Simulation summary

| compound | case | method | remark | result |
|---|---|---|---|---|
| the gas-phase dissociative ionization e⁻ + Al(NEtMe2) → Al + NEtMe2⁺ + 2 e⁻ | - | B2GP-PLYP-D3(BJ)//ωB97X-D3(BJ) | not checked against measurements | thermochemical threshold energy at 0 K 8.23 eV |
| the (20-21)[1-210] symmetric tilt grain boundary in AlB2-type TiB2 | - | PBEsol + Landauer transport | the same calculation in r2SCAN missed its lab check on pure metals' clean boundaries | specific resistance 5.15 fΩ m²; mean electron reflection probability 63.6 %; Landauer conductance per area 0.1234 ×10¹⁵ S/m² |
| RuAl (CsCl prototype) with Ru replaced by W at the Σ5 [001](310) STGB | solute coverage of 1.18 nm⁻² | RPBE | not checked against measurements | segregation energy from the same sort of site in bulk RuAl (negative if bound) (most stable site) -1.17 eV |
| free pair of neutral zinc and cesium atoms | lowest state found, E(AB) − E(A) − E(B) | scalar-relativistic ωB97M-V | not checked against measurements | interaction energy (0.3 Å apart) 9809.6 eV; interaction energy (0.35 Å apart) 6615.3 eV; interaction energy (0.4 Å apart) 4646.5 eV; interaction energy (0.45 Å apart) 3268.9 eV; interaction energy (0.5 Å apart) 2347.8 eV; interaction energy (0.6 Å apart) 1307.7 eV |
| GaAs (space group F-43m) doped with Ge to 1.4×10²¹ cm⁻³ (6.25% substitution of Ga) | periodic dopants in charge state q = 0, undoped lattice parameters from r2SCAN, w/o SOC | HSE06 on r2SCAN geometries | not checked against measurements; the sampled k-points may miss some valleys | Fermi level above the conduction band edge (undoped host with as many electrons in jellium) 0.833 eV |
| a free-standing (011) film of 8 cation layers cut from polar orthorhombic (Pca21) Hf0.5Zr0.5O2 | polar axis c, Hf and Zr in alternate planes, with 1 × (O replaced by NH) on each face per 37 Å² cell, faces named by its polarization as cut | r2SCAN+rVV10 | not checked against measurements; the film left that phase as it relaxed, and what it became depends on the search | excess stress per face along the cell's 5.25 Å edge (positive if tensile) -4.79 N/m; excess stress per face perpendicular to the cell's 5.25 Å edge (positive if tensile) 9.28 N/m; magnitude of the shear excess stress per face along the cell's 5.25 Å edge 0.16 N/m |
| free pair of neutral antimony and cesium atoms | lowest state found, positive when the dipole vector (− to +) points toward Cs | scalar-relativistic r2SCAN | - | dipole moment (2.4 Å apart) 6.95 D; dipole moment (2.6 Å apart) 7.07 D; dipole moment (2.8 Å apart) 8.12 D; dipole moment (3 Å apart) 9.11 D |
| amorphous In-Ga-Zn oxide (In:Ga:Zn = 1:4:1) | O atom (bonded to 3 Ga; to 1 In and 3 Ga without the defect; 3.33 Å from the defect) at interstitial H (charge -1; as a hydroxyl; nearest metals Ga at 2.6 Å, In at 2.7 Å, In at 2.8 Å, In at 2.9 Å and Zn at 2.9 Å) | DFT-r2SCAN | not checked against measurements; a learned potential made the glass; metals trap two of the electrons, and in HSE06 such forms are almost never as stable as charge +1; includes a lasting rearrangement of the glass; without the cell's charged background, about 0.2 eV higher per unit of positive charge; with the core hole its sign may differ | initial-state O 1s binding-energy shift (relative to its element's mean in the defect-free film) 0.44 eV; initial-state O 1s binding-energy shift (relative to the same atom without the defect) -0.09 eV |